First-principles data

Within SevenNet-0 (machine-learned potential), RbEuSe2 (R-3m, rhombohedral) is found to have an elastic modulus C44 of 14.43 GPa, a polycrystalline Poisson's ratio ν (Hill average) of 0.312, a longitudinal sound velocity v_l (polycrystalline) of 2.991 km s⁻¹, a polycrystalline transverse sound velocity of 1.564 km s⁻¹ and a θ_D^el of 161.9 K.
Co8Pt (I4/mmm, tetragonal) was studied in MACE-MPA-0 (machine-learned potential), where its elastic modulus C44 equals 144.7 GPa, its polycrystalline Poisson's ratio ν (Hill average) equals 0.275, its longitudinal sound velocity v_l (polycrystalline) equals 5.788 km s⁻¹, its polycrystalline transverse sound velocity equals 3.224 km s⁻¹ and its θ_D^el equals 472.9 K.
Hf2Zr2CN3 (R-3m, rhombohedral) was studied in PET-MAD-S 1.6 (machine-learned potential), where its elastic modulus C44 equals 168.6 GPa, its polycrystalline Poisson's ratio ν (Hill average) equals 0.217, its longitudinal sound velocity v_l (polycrystalline) equals 6.234 km s⁻¹, its polycrystalline transverse sound velocity equals 3.750 km s⁻¹ and its θ_D^el equals 536.8 K.
CsTlHg2Sb2 (P-3m1, trigonal) was studied in r2SCAN, where its elastic modulus C44 equals 11.78 GPa, its polycrystalline Poisson's ratio ν (Hill average) equals 0.293, its longitudinal sound velocity v_l (polycrystalline) equals 2.377 km s⁻¹, its polycrystalline transverse sound velocity equals 1.286 km s⁻¹ and its θ_D^el equals 129.0 K.
InAlPBi (P3m1) was studied in PET-OMat-S (machine-learned potential), where its elastic modulus C44 equals 14.46 GPa, its polycrystalline Poisson's ratio ν (Hill average) equals 0.356, its longitudinal sound velocity v_l (polycrystalline) equals 3.270 km s⁻¹, its polycrystalline transverse sound velocity equals 1.545 km s⁻¹ and its θ_D^el equals 168.5 K.
Mn2Fe5Co (P4mm) was studied in MEAM (force field), where its elastic modulus C44 equals 110.6 GPa, its polycrystalline Poisson's ratio ν (Hill average) equals 0.313, its longitudinal sound velocity v_l (polycrystalline) equals 5.783 km s⁻¹, its polycrystalline transverse sound velocity equals 3.019 km s⁻¹ and its θ_D^el equals 442.4 K.
C3GeSi10 (R3m, rhombohedral) was studied in SevenNet-l3i5 (machine-learned potential), where its elastic modulus C44 equals 52.02 GPa, its polycrystalline Poisson's ratio ν (Hill average) equals 0.314, its empirically estimated Vickers hardness equals 7.032 GPa, its longitudinal sound velocity v_l (polycrystalline) equals 7.721 km s⁻¹, its polycrystalline transverse sound velocity equals 4.019 km s⁻¹ and its θ_D^el equals 531.1 K.
Within SevenNet-0 (machine-learned potential), 9R-BaGeO3 (R-3m) is found to have an elastic modulus C44 of 38.96 GPa, a polycrystalline Poisson's ratio ν (Hill average) of 0.274, a longitudinal sound velocity v_l (polycrystalline) of 5.306 km s⁻¹, a polycrystalline transverse sound velocity of 2.960 km s⁻¹ and a θ_D^el of 410.2 K.
Within WC, BaSrZn2 (R3m) is found to have an elastic modulus C44 of -0.21 GPa.
In6NP4As (P3m1, trigonal) was studied in GFN1-xTB (tight binding), where its elastic modulus C44 equals 10.84 GPa, its polycrystalline Poisson's ratio ν (Hill average) equals 0.369, its empirically estimated Vickers hardness equals 2.709 GPa, its longitudinal sound velocity v_l (polycrystalline) equals 4.183 km s⁻¹, its polycrystalline transverse sound velocity equals 1.903 km s⁻¹ and its θ_D^el equals 217.9 K.
Ga3NP2 (P3m1, trigonal) was studied in PET-OMat-S (machine-learned potential), where its elastic modulus C44 equals 47.80 GPa, its polycrystalline Poisson's ratio ν (Hill average) equals 0.254, its empirically estimated Vickers hardness equals 7.796 GPa, its longitudinal sound velocity v_l (polycrystalline) equals 5.931 km s⁻¹, its polycrystalline transverse sound velocity equals 3.408 km s⁻¹ and its θ_D^el equals 432.0 K.
Within PBEsol, In4AlP3As2 (I-4m2, tetragonal) (lattice parameters set to In4AlP3Sb2 values) is found to have an elastic modulus C44 of 38.09 GPa, a polycrystalline Poisson's ratio ν (Hill average) of 0.203, a longitudinal sound velocity v_l (polycrystalline) of 4.324 km s⁻¹, a polycrystalline transverse sound velocity of 2.641 km s⁻¹ and a θ_D^el of 286.5 K.
HfAgZn2 (Fm-3m, cubic) (lattice parameters set to LaAgZn2 values) was studied in HSE06, where its elastic modulus C44 equals 19.97 GPa, its polycrystalline Poisson's ratio ν (Hill average) equals 0.300, its longitudinal sound velocity v_l (polycrystalline) equals 2.232 km s⁻¹, its polycrystalline transverse sound velocity equals 1.194 km s⁻¹ and its θ_D^el equals 143.6 K.
Au2InSn4 (R-3m, rhombohedral) was studied in r2SCAN, where its elastic modulus C44 equals 15.50 GPa, its polycrystalline Poisson's ratio ν (Hill average) equals 0.408, its longitudinal sound velocity v_l (polycrystalline) equals 2.975 km s⁻¹, its polycrystalline transverse sound velocity equals 1.173 km s⁻¹ and its θ_D^el equals 134.1 K.
Within PET-OMat-S (machine-learned potential), MnIr3Al2 (P-3m1, trigonal) is found to have an elastic modulus C44 of 98.97 GPa, a polycrystalline Poisson's ratio ν (Hill average) of 0.289, a longitudinal sound velocity v_l (polycrystalline) of 5.177 km s⁻¹, a polycrystalline transverse sound velocity of 2.818 km s⁻¹ and a θ_D^el of 389.5 K.
Within SG4, PbHg2STe2 (P3m1, trigonal) is found to have an elastic modulus C44 of 12.45 GPa, a polycrystalline Poisson's ratio ν (Hill average) of 0.325, a longitudinal sound velocity v_l (polycrystalline) of 2.401 km s⁻¹, a polycrystalline transverse sound velocity of 1.222 km s⁻¹ and a θ_D^el of 128.3 K.
Mg2Ni8ZnAu (P-4m2) was studied in PET-OMat-S (machine-learned potential), where its elastic modulus C44 equals 68.20 GPa, its polycrystalline Poisson's ratio ν (Hill average) equals 0.320, its longitudinal sound velocity v_l (polycrystalline) equals 5.146 km s⁻¹, its polycrystalline transverse sound velocity equals 2.650 km s⁻¹ and its θ_D^el equals 377.6 K.
B5AlSb3As3 (P3m1, trigonal) was studied in MACE-MPA-0 (machine-learned potential) (remark: doubtful: the cell is unstable against strain in DFT), where its elastic modulus C44 equals 30.54 GPa, its polycrystalline Poisson's ratio ν (Hill average) equals 0.348, its empirically estimated Vickers hardness equals 5.700 GPa, its longitudinal sound velocity v_l (polycrystalline) equals 5.491 km s⁻¹, its polycrystalline transverse sound velocity equals 2.652 km s⁻¹ and its θ_D^el equals 343.1 K.
Within PBEsol, Ga7PAs4Sb2 (R3m) is found to have an elastic modulus C44 of 34.32 GPa, a polycrystalline Poisson's ratio ν (Hill average) of 0.253, an empirically estimated Vickers hardness of 5.700 GPa, a longitudinal sound velocity v_l (polycrystalline) of 4.655 km s⁻¹, a polycrystalline transverse sound velocity of 2.677 km s⁻¹ and a θ_D^el of 307.2 K.
CdSn2Se3 (I4/mmm, tetragonal) was studied in MACE-MPA-0 (machine-learned potential), where its elastic modulus C44 equals 11.37 GPa, its polycrystalline Poisson's ratio ν (Hill average) equals 0.316, its longitudinal sound velocity v_l (polycrystalline) equals 3.376 km s⁻¹, its polycrystalline transverse sound velocity equals 1.751 km s⁻¹ and its θ_D^el equals 196.0 K.
Mg3Y3CuSi2 (P-62m, hexagonal) was studied in PET-MAD-S 1.6 (machine-learned potential), where its elastic modulus C44 equals 67.14 GPa, its polycrystalline Poisson's ratio ν (Hill average) equals 0.197, its longitudinal sound velocity v_l (polycrystalline) equals 5.769 km s⁻¹, its polycrystalline transverse sound velocity equals 3.543 km s⁻¹ and its θ_D^el equals 419.9 K.
Within PET-OMat-S (machine-learned potential), Sr3Mg4La (P4/mmm) is found to have an elastic modulus C44 of 20.87 GPa, a polycrystalline Poisson's ratio ν (Hill average) of 0.233, a longitudinal sound velocity v_l (polycrystalline) of 3.688 km s⁻¹, a polycrystalline transverse sound velocity of 2.177 km s⁻¹ and a θ_D^el of 219.5 K.
FeCo2PdNi4 (P-4m2, tetragonal) was studied in SevenNet-l3i5 (machine-learned potential), where its elastic modulus C44 equals 121.5 GPa, its polycrystalline Poisson's ratio ν (Hill average) equals 0.319, its longitudinal sound velocity v_l (polycrystalline) equals 5.844 km s⁻¹, its polycrystalline transverse sound velocity equals 3.011 km s⁻¹ and its θ_D^el equals 444.7 K.
Within SevenNet-0 (machine-learned potential), OsIn3 (P42/mnm, tetragonal) is found to have an elastic modulus C44 of 17.75 GPa, a polycrystalline Poisson's ratio ν (Hill average) of 0.407, a longitudinal sound velocity v_l (polycrystalline) of 3.265 km s⁻¹, a polycrystalline transverse sound velocity of 1.295 km s⁻¹ and a θ_D^el of 153.1 K.